Computed values

Crystal & Space group & Case & Method & Remark & Result \\
\hline
HfB2 & P6/mmm & Bi on B's site & r2SCAN & - & Bader charge on Bi -0.84 e; local magnetic moment on Bi 0 μ_B; relaxation volume 23.4 Å^3; minimum Bi-B distance 2.15 Å; minimum Bi-Hf distance 2.68 Å \\
an extra Bi atom in amorphous WSi2 & - & relaxed from the largest voids, mean over sites & r2SCAN & a learned potential made the glass & Bader charge of Bi at the transition state of the easiest hop 0.15 e; Bi Bader volume in the transition state for the lowest-barrier migration hop 21.4 Å^3; local magnetic moment of Bi at the transition state of the lowest-barrier jump 0 μ_B; d$_{min}$(Bi–X), X = any atom, at the lowest-energy-barrier saddle point 2.65 Å \\
Mo & Im-3m & Bi migration by the vacancy mechanism, on Mo's site, paired with a vacancy of Mo & r2SCAN & - & q$_{Bader}$(Bi) at the transition state -0.37 e; Bi magnetic moment at the saddle point 0 μ_B; relaxation volume ΔV$_{rel}$ at the transition state 1.0 Å^3; shortest Bi–Mo separation in the transition-state geometry 2.78 Å \\
cubic AlRh & Pm$\bar{3}$m, no. 221 & Bi diffusing by the vacancy mechanism, on Rh's site, paired with a vacancy of Rh & r2SCAN & - & net atomic charge of Bi from Bader analysis, lowest-energy state -0.61 e; magnetic moment of Bi in the lowest-energy state 0 μ_B; relaxation volume Ω$_{rel}$ of the lowest-energy state 12.7 Å^3; minimum Bi-Al distance in the ground state 2.72 Å; minimum Bi-Rh distance in the ground state 2.89 Å \\
TaB2 & P6/mmm & Bi on B's site & r2SCAN & - & Bader charge on Bi -0.67 e; local magnetic moment on Bi 0 μ_B; relaxation volume 27.4 Å^3; minimum Bi-B distance 2.16 Å; minimum Bi-Ta distance 2.70 Å \\
tetragonal Ta$_4$N$_3$ & I4/mmm, no. 139 & Bi substituting for Ta (Bi$_\text{Ta}$), vacancy-ordered rock-salt structure, the lowest of the inequivalent sites & r2SCAN & - & Bader charge on Bi 0.24 e; local magnetic moment on Bi 0 μ_B; relaxation volume 11.9 Å^3; minimum Bi-N distance 2.53 Å; minimum Bi-Ta distance 2.74 Å \\